Computed values

Q: What does r2SCAN+rVV10 give for HfCl4 adsorbed on Si(111), with one Cl on each top Si atom (coverage 0.87 per nm², intact)?
A: The closest-contact distance between adsorbate Hf and surface Cl atoms not bonded to each other is 4.36 Å and the largest adsorption-induced change in Hf-Cl bond length is 0.003 Å.

Task: estimate the HISS + transition-state theory with r2SCAN prefactors result for an O vacancy holding one H in amorphous In-Ga-Zn oxide (In:Ga:Zn = 1:1:2) (mean over sites) (remark: a learned potential made the glass; not checked against measurements).
Answer: order of magnitude (log10) of the per-second rate of the lowest-barrier hop from H on metal to hydroxyl at 100 °C, charge +1 -5.0, order of magnitude (log10) of the per-second rate of the lowest-barrier hop from H on metal to hydroxyl at 250 °C, charge +1 0.2 and order of magnitude (log10) of the per-second rate of the lowest-barrier hop from H on metal to hydroxyl at 400 °C, charge +1 3.1

Q: What does r2SCAN+rVV10 give for tetrakis(dimethylamido)titanium adsorbed on bare (0001) face of cobalt (lateral cell area: 0.84 nm²) (remark: crowded by its periodic images)?
A: The change in the surface-normal dipole moment per cell on adsorption, positive if its positive end is on the vacuum side is 0.91 e Å, the ΔWF upon adsorption is -1.96 eV, the zero-point correction to the adsorption energy, ΔE_ZPE is 0.08 eV and the adsorption entropy ΔS_ads at 250 °C and 1 bar, harmonic approximation is -278 J/(mol K).

Task: estimate the PBE0-D3(BJ)//ωB97X-D3(BJ) result for the gas-phase dissociation IrCp(N2) → Ir(N2) + Cp (remark: not checked against measurements).
Answer: bond dissociation energy at 0 K 3.55 eV

Q: What does RPBE//rev-vdW-DF2 give for SiClCH3* → CH3* + SiCl* on Si-terminated NbSi2(10-12) (remark: the surface itself rearranges)?
A: The ETS − EIS, with the adsorbed reactant as initial state is 1.17 eV.

Task: estimate the CCSD(T)//PBE0-D3(BJ) result for the gas-phase reaction GaBr3 + H2O → GaBr2(OH) + HBr (remark: not checked against measurements).
Answer: molar enthalpy of reaction, Δ_rH_m, at 298 K 60.1 kJ mol⁻¹

Task: estimate the r2SCAN + defect scattering theory result for Zr_Sc in scandium trialuminide (Al3Sc) [Pm-3m] (remark: not checked against measurements).
Answer: Δρ0/c in the dilute limit 1.68 μΩ cm per at.%

Task: estimate the ωB97M-V//ωB97X-D3(BJ) result for the fragmentation of gaseous La(CF3)2 into La(CF3) and CF3⁻ upon electron capture (remark: not checked against measurements; spin-contaminated; the neutral has a lower form).
Answer: 0 K thermochemical threshold energy 1.65 eV

Q: What does ωB97M-V/SMD//B3LYP-D4 give for the aqueous cleavage of the In-O bond of In(OH)F(H2O)-OIn(OH)2(H2O) (a cluster model of In2O3) by HF (3 further explicit waters, etchant at 1 mol/L, a path on which the metal first binds the new group) (remark: this method missed its lab check; the metal has fewer neighbors than in many solids, so may react far more easily than its film; the metal may hold too few waters; ωB97M-V's barriers on metals are below measured ones; forms with a further bridge, which can be much lower, were left out)?
A: The Gibbs free energy barrier at 25 °C (largest rise from the reactants or any preceding minimum) is 45.2 kJ mol⁻¹ and the log10 of the Eyring rate constant per bond (s⁻¹) at 25 °C and 1 M etchant is 4.9.

Task: estimate the ωB97X-D3(BJ) result for the pre-reactive complex for the oxidative addition reaction MoCl4 + Si2H6 → Mo(SiH3)2Cl4 in the gas phase (multiplicity = 3).
Answer: entropy with respect to the infinitely separated reactants (298 K, 1 bar) -142.0 J/(mol K), molybdenum–hydrogen interatomic distance for the additional bond joining the reactants 1.99 Å, Mo–H Mayer BO (additional inter-reactant bond) 0.24, q_Hirshfeld (first reactant fragment) -0.04 e and sum of atomic spin populations over the first reactant 1.97

Task: estimate the HSE06 ΔSCF on r2SCAN+rVV10 geometries result for a C atom (in C8H26N4Sn; bonded to 3 H and N; one of 8 alike) of reacted Sn(NMe2)4 (turned into C8H26N4Sn (with H2 from the slab, on O)) on α-quartz SiO2(0001) surface at a geminal hydroxyl coverage of 9.7 nm⁻² (coverage 0.70 × 10¹⁴ cm⁻²) (remark: its lab check passed, but had no case like this; other products may be lower).
Answer: C 1s BE (vs. E_vac of the adsorbate-free surface, one-point calibration to experiment) 291.66 eV

Task: estimate the scalar-relativistic PBE0 result for an isolated pair of neutral Al and Pb atoms (lowest electronic state found, relative to the separate atoms) (remark: not checked against measurements).
Answer: interaction energy ΔE_int at 0.25 Å 9992.0 eV, interaction energy ΔE_int at 0.3 Å 6424.7 eV, interaction energy ΔE_int at 0.35 Å 4342.6 eV, interaction energy ΔE_int at 0.4 Å 3039.0 eV, interaction energy ΔE_int at 0.45 Å 2172.5 eV and interaction energy ΔE_int at 0.5 Å 1582.4 eV

Task: estimate the scalar-relativistic LDA result for the oxygen–sodium neutral-atom pair in isolation (lowest-energy electronic solution found, head-on encounter, energy as ECM) (remark: not checked against measurements).
Answer: minimum interatomic separation R_min in a collision at 1 eV 1.375 Å, minimum interatomic separation R_min in a collision at 3 eV 1.302 Å, minimum interatomic separation R_min in a collision at 10 eV 1.142 Å, minimum interatomic separation R_min in a collision at 30 eV 0.891 Å, minimum interatomic separation R_min in a collision at 100 eV 0.643 Å and minimum interatomic separation R_min in a collision at 300 eV 0.463 Å

Q: What does RPBE//r2SCAN+rVV10 give for the reaction H* + H* → H2(g) (recombinative desorption) at the two atoms of one dimer (Si-H and Si-H) on otherwise clean 2×1-reconstructed Si0.75Ge0.25(001) (2.41 nm² slab cell) (remark: r2SCAN+rVV10 missed its lab check on barriers; one random arrangement of the alloy)?
A: The activation barrier is 2.30 eV and the reverse activation energy from the adsorbed products is 0.67 eV.

Q: What does CCSD(T)//ωB97X-D3(BJ) give for the gas-phase dissociative ionization e⁻ + ZnEt(OH) → Zn(OH)⁺ + C2H5 + 2 e⁻ (remark: not checked against measurements)?
A: The 0 K thermochemical threshold energy is 11.72 eV.

Q: What does LAK ΔSCF on r2SCAN geometries give for a Ga atom (neighbours O at 1.84, 1.89, 2.03 and 2.13 Å; H at 1.62 Å; nearest metal Zn at 2.83 Å; 1.62 Å from the defect) at an O vacancy holding one H (charge +1; as H on metal; the missing O was bonded to 3 Ga and 1 Zn; nearest metals Ga at 1.8 Å, Ga at 2.2 Å, Ga at 2.3 Å, Zn at 2.3 Å and Ga at 2.9 Å) in amorphous InGaZnO_x (In/Ga/Zn molar ratio 1/3/2) (remark: not checked against measurements; a learned potential made the glass; without the cell's charged background, about 0.2 eV higher per unit of positive charge)?
A: The Ga 2p binding energy relative to the average for gallium in the defect-free film is 0.16 eV.